Computed values

Q: What does r²SCAN give for the fluorine interstitial next to the vacancy in Ge (germanium) (at the measured lattice, charge +1, atom: Ge with 3 Ge at 2.43 Å and 1 F at 2.60 Å, 2.6 Å from the defect)?
A: The QTAIM atomic charge of Ge in the ground state is 0.17 e.

Q: What does r²SCAN give for Ge on Al's site next to N on O's site in alpha-Al2O3 in R-3c (charge 0, atom: Ge with 1 N at 1.79 Å and 5 O at 1.88 to 2.04 Å, part of the defect)?
A: The QTAIM atomic charge of Ge in the ground state is 2.40 e.

Q: What does r²SCAN give for Ge on Al's site next to a vacancy of N in wurtzite AlN in P63mc (charge 0, atom: Ge with 3 N at 1.97 Å, part of the defect) (remark: the vacancy's electrons may be shared out unevenly)?
A: The QTAIM atomic charge of Ge in the ground state is 0.91 e.

Task: estimate the r²SCAN result for Ge substituting for Cu at the unstable stacking fault for 1/2[11̄0] slip on (110) in cubic Cu (copper) in Fm3̄m.
Answer: QTAIM charge of Ge in the site adjacent to the fault plane -0.01 e, nearest-neighbour distance of Ge at the site closest to the fault plane 2.343 Å, Q_Bader(Ge), far from the fault -0.04 e, Ge nearest-neighbour distance far from the fault plane 2.551 Å and relaxation volume Ω_rel in the bulk-like region distant from the fault 3.5 Å³

Q: What does r²SCAN give for a germanium monovacancy next to fluorine incorporated on the oxygen sublattice in rutile germanium dioxide (charge -3, atom: Ge with 5 O at 1.74 to 1.95 Å and 1 F at 1.90 Å, 1.9 Å from the defect)?
A: The QTAIM atomic charge of Ge in the ground state is 2.60 e and the defect-induced change in the Bader charge on germanium is 0.02 e.

Q: What does r²SCAN give for the fluorine interstitial in zinc-blende Si₀.₅Ge₀.₅ in F4̄3m (atomically ordered alloy, defect with charge q = -1)?
A: The average net Bader charge of 3 germanium atoms at a distance of 4.9 Å from the defect centre is -0.38 e.

Q: What does r²SCAN give for germanium incorporated on the nitrogen sublattice in beta-silicon nitride (charge -1, on the N site with 3 Si at 1.73 to 1.74 Å, atom: Ge with 3 Si at 2.16 to 2.21 Å, part of the defect)?
A: The QTAIM atomic charge of Ge in the ground state is -0.69 e.

Task: estimate the r²SCAN (VASP) result for Ge_C at a triple Shockley stacking fault (3SSF) of type (5,3) on (0001) in hexagonal SiC (silicon carbide) in P6₃mc (4H polytype, Zhdanov notation read towards the Si face, charge state 0).
Answer: QTAIM charge of Ge in the site adjacent to the fault plane -1.9 e, closest germanium–silicon contact at the position nearest the plane of the fault 2.163 Å, distance of the Ge atom from its nominal position when occupying the site nearest the fault plane 0.02 Å, Q_Bader(Ge), far from the fault -1.9 e, shortest Ge–Si bond length far from the fault 2.163 Å and Ge off-site displacement (far from the fault plane) 0.02 Å